With r²SCAN, we obtain for the amorphous-SiO₂/mostly crystalline HfO₂ interface with an oxide layer of Mg and Li in a 75:25 ratio (remark: a learned potential made the glass) a threshold voltage shift of -0.521 V, an increase in stack thickness of 1.381 angstrom and an energy difference ΔE per cation relative to the parent oxide crystal of -0.094 eV. Calculations on a film of CdTe (110) on AlInAs₂ (112) [zincblende (110)] with r2SCAN+rVV10 with HSE06 band edges yield a valence band offset ΔEv (positive if lower in AlInAs₂) of -0.22 eV and a conduction band offset ΔEc (positive if lower in AlInAs₂) of -0.33 eV.